DFT results

[PBEsol] BaPt2Zn4, (100)-oriented film, thickness ≈ 8 Å, indices referred to the ordered cell, Mg substituted for the outermost Zn: work function = 3.47 eV
[PBEsol] Rh7Co2 (P-31m) (remark: not the ground state): elastic constant C13 = 133.5 GPa, elastic constant C33 = 510.5 GPa, elastic constant C44 = 134.7 GPa, largest spin moment on one atom = 1.611 μB, Poisson's ratio (Hill average) = 0.261, longitudinal speed of sound in a polycrystal = 6.281 km/s
[PBEsol] SrB2MnO6 (R-3), neutral Mn(Sr), periodic cell with 40 atoms: net spin moment of the cell = 17 μB, largest spin moment on one atom = 4.497 μB
[HISS+SOC] Al2BPAs2 (P3m1), (11-20) face, 5.6 Å thick film: theoretical smallest direct gap = 1.008 eV
[HSE06@PBE] ordered MoSe0.75Te1.25 (Pm): theoretical widest gap near the Fermi level = 1.190 eV, theoretical gap between filled and empty levels = 1.190 eV
[r²SCAN+D3(BJ)-ATM] In5GaAs6 (P3m1), neutral V(In) (site 1 of 5), 36-atom simulation cell, with respect to the elemental phases (remark: doubtful): formation energy = 3.71 eV
[LDA] Mg5Y, (101)-oriented film, ~13 Å thick ({301} of the parent tetragonal lattice): density of states within about 0.2 eV of the Fermi level = 0.772 states/eV per atom
[r²SCAN+rVV10] K2LiAgTiS4 (P1) (remark: doubtful: the gap is so narrow that the bands may be inverted): hole mass (harmonic mean over directions) = 2.843 m_e